DFT results

structurally distorted (100)-oriented cubic TaN with a bare surface, surface Ta atom (bonded to 5 N, and to F of the adsorbate; 0.5 Å below the adsorbate-free surface's top heavy atom; one of 3 alike) beside reacted ClF3 (split into Cl (on Ta) and 3 × F (on Ta)), at a coverage of 0.65/nm² by PBEsol ΔSCF on r2SCAN+rVV10 geometries (remark: its lab check passed, but had no case like this; the thin slab distorts; the surface is metastable, as it has a lower form; the slab is probably too thin, so it may be 0.4 eV off; its calibration, in a metal, may not carry over; other products may be lower) => Ta 4f7/2 binding energy (referenced to the Fermi level, calibrated to one measured line) 24.13 eV